First-principles data

Formula, Symmetry, System, Method, Remark, ΔE_sub [eV]
hexagonal InGaO3, -, "Be_In, 1 out of 6", GGA-PBEsol, -, 1.67
γ-Ba4Ta2O9, P6_3/m, "Se_O (4-fold site), 1 out of 18", vdW-DF2, doubtful: it includes the strain energy of another functional's geometry, 3.00
orthorhombic ZnGeN2, Pna21, "Be substituting for Zn, 1 in 8", PET-OMat-S (machine-learned potential), -, -1.26
rhombohedral ZnSb2Te, R3m, "Br_Te, 1 out of 7", MACE-MPA-0+D3(BJ) (machine-learned potential), -, -0.94
ZrCu2Ga, Fm-3m, "Hg substituting for Ga, 1 in 8", HSE, doubtful, 0.44
orthorhombic ordered In0.5Ga0.5As0.375Sb0.625, Pmm2, "Sn_Sb (site 2 of 5), 1 out of 10", GAM, doubtful: it includes the strain energy of another functional's geometry, 0.73
GeSi12C, R3m, "P substituting for Ge, 1 in 4", GGA-PBEsol, -, -0.14
hexagonal ordered Hf0.5Zr0.5N, P-6m2, "Mo_Zr, 1 out of 9", HSE, -, 3.25